Calculated properties

At the DFT (PBEsol) level, CaMg₂Ag₂ (space group #139) (-1% (100) biaxial strain) (remark: doubtful: the k-mesh, or the interpolation on it, may be too coarse) shows a strain energy of 1.058 meV/atom and a mean in-plane stress (negative in compression) of -0.622 GPa.